Mn2Co3Pt4Ni3 (P2/m), Ir substituting for Pt (site 3 of 3), 1 in 16 by r²SCAN → density of states within about 0.4 eV of the Fermi energy 0.864 states/eV per atom, spin polarization P close to the Fermi level -46.53 %, total magnetization of the cell 67.29 μ_B, maximum site-projected spin moment 3.696 μ_B
Hf2 N3 V1 (P-3m1, trigonal) by PBEsol+DMFT → largest local d moment surviving at long times in the paramagnet 1.745 μ_B, maximum short-time (τ = 0) d-shell moment 2.315 μ_B
WMoSe3Te (P-6m2), neutral Te-on-W antisite, 48-atom cell by r2SCAN+rVV10 (remark: doubtful: the moment doesn't fit the electron count, so bands are partly filled on this k-mesh) → calculated energy gap between occupied and unoccupied states 0.000 eV
Ni2 Pd1 Pt1 Si4 (Pm, monoclinic) by optB86b-vdW → density of states within about 0.4 eV of the Fermi energy 0.314 states/eV per atom
In1 Sn4 Ti4 Tl3 (Cm, monoclinic) by GGA-PBEsol (remark: doubtful: the cell and its end members may not have kept one structure) → formation energy referenced to the Cmcm phases of TiInSn and TiTlSn 46.29 meV per atom
NbNiAl2 (P4/mmm), (110) surface, 8.0 Å film by HSE → calculated band gap 0.00 eV
Co1 Cu2 Ni2 (I4mm, tetragonal) by r2SCAN+rVV10 → magnetization M 0.60 μB/atom
ordered AgBr0.5Cl1.5 (Pm, monoclinic), ultrathin sheet, 2 layers by LDA → energy of cleavage 0.21 J m⁻²
(100) Ir2 Nb1 Sb2 Y1 surface (Pmn21, orthorhombic), 8.9 Å film by rVV10 → E_vac − E_CBM 4.20 eV
Co3 Ir1 Nb2 (P63/mmc, hexagonal) by r2SCAN+rVV10 → density of states within about 0.4 eV of the Fermi energy 1.232 states/eV per atom
ordered InP0.4As0.4Sb0.2 (Cm, monoclinic), neutral V_In (next to 2 As and 2 P), 30-atom cell by HSE → calculated largest eigenvalue gap in the neighborhood of the Fermi level 0.532 eV, calculated energy gap between occupied and unoccupied states 0.000 eV
BaCuSn (C2/m), (010) surface, 8.7 Å film by r²SCAN → average nearest-neighbour interatomic distance 2.732 Å, height difference between the highest and lowest nuclei in the film 6.739 Å, shortest interatomic contact 2.479 Å
F6 Sr1 V1 Zn1 (P312, trigonal), neutral Cu_i, 27-atom cell by r²SCAN → total magnetization of the cell 8 μ_B, maximum site-projected spin moment 2.302 μ_B
MoCo3Ge4 (R3) by r²SCAN → density ρ 8.776 g/cm3, average nearest-neighbour interatomic distance 2.399 Å, a 6.692 Å, cell length c 8.245 Å, average distance d_avg from Ge to the 13 nearest atoms 2.728 Å
ordered In0.625Ga0.375Te0.25Se0.75 (P1, triclinic), Bi_Se (site 3 of 6), 1 in 12 by B1WC → calculated largest eigenvalue gap in the neighborhood of the Fermi level 0.577 eV, calculated energy gap between occupied and unoccupied states 0.000 eV
(311) Cr1 Rh3 surface (Pm-3m, cubic), 4.5 Å film by GGA-PBEsol → average nearest-neighbour interatomic distance 2.258 Å, height difference between the highest and lowest nuclei in the film 2.750 Å, shortest interatomic contact 2.154 Å
(100) Hg1 S1 surface (Pmmn, orthorhombic), 4.2 Å film by HSE → calculated band gap 2.50 eV [observed: bulk Hg1 S1 (P3121): band gap 2.1 eV (red form)]
Ru9 Ta2 W1 (P4/mmm, tetragonal), neutral W_Ru (site 1 of 4), 48-atom cell by r2SCAN+SOC → density of states within about 0.4 eV of the Fermi energy 0.982 states/eV per atom
(11-20) Li2 S1 surface (P63/mmc, hexagonal), 7.8 Å film by PET-OMat-S (machine-learned potential) → surface energy per unit area 0.43 J m⁻²
β-Y2Si2O7, Te_Si, 1 in 6 by r2SCAN0 → calculated largest eigenvalue gap in the neighborhood of the Fermi level 5.742 eV, calculated energy gap between occupied and unoccupied states 5.742 eV
CsC2O2 (C2/m), B substituting for C, 1 in 16 by HSEsol → calculated largest eigenvalue gap in the neighborhood of the Fermi level 2.619 eV, calculated energy gap between occupied and unoccupied states 1.419 eV, total magnetization of the cell 1 μ_B, maximum site-projected spin moment 0.111 μ_B
beta-MoGe2 (I4/mmm, tetragonal) by PBEsol+DMFT → largest local d moment surviving at long times in the paramagnet 0.052 μ_B, maximum short-time (τ = 0) d-shell moment 1.711 μ_B, effective mass enhancement 1.069
Sr2MgS3 (P-3m1), (10-10) surface, 7.0 Å film by HSE → surface energy per unit area 0.78 J m⁻²
Al2 Hg1 Se1 Te3 (P1, triclinic), Sb_Se, 1 in 5 by HSE → calculated largest eigenvalue gap in the neighborhood of the Fermi level 1.026 eV, calculated energy gap between occupied and unoccupied states 1.026 eV, total magnetization of the cell 1 μ_B, maximum site-projected spin moment 0.342 μ_B
(100) Ba1 In3 Pt1 surface (P4/nmm, tetragonal), 4.8 Å film by HSE (remark: doubtful: it includes the strain energy of another functional's geometry) → surface energy per unit area 0.66 J m⁻²
(100) Ba1 Bi2 Mn2 surface (I4/mmm, tetragonal), 4.5 Å film by PBEsol+DMFT (remark: not the ground state) → largest local d moment surviving at long times in the paramagnet 3.759 μ_B, maximum short-time (τ = 0) d-shell moment 3.853 μ_B
Ag7 Ba2 Mg1 (P-4m2, tetragonal), neutral Mg_Ag (site 5 of 5), 30-atom cell, from the pure elements by r²SCAN → defect formation energy 0.31 eV
Ti3TaCo8 (P-4m2), Fe substituting for Co (site 1 of 2), 6.25% Fe by r²SCAN (remark: doubtful) → density of states within about 0.4 eV of the Fermi energy 1.123 states/eV per atom, spin polarization P close to the Fermi level -27.78 %, total magnetization of the cell 15.95 μ_B, maximum site-projected spin moment 2.273 μ_B
(100) Ba2 Bi2 S1 Y2 surface (I4/mmm, tetragonal), 7.7 Å film by GGA-PBEsol → surface energy per unit area 0.64 J m⁻²
(11-20) Fe1 O2 Pt1 surface (R-3m, rhombohedral), 5.6 Å film by HSE → magnetization M 1.25 μB/atom
Ba2HgAsSb (P21/m) by GGA-PBEsol → compression modulus 27 GPa
BaPd2Ga (P63/mmc), (10-10) surface, 7.6 Å film by MACE-MPA-0 (machine-learned potential) → surface energy per unit area 0.90 J m⁻²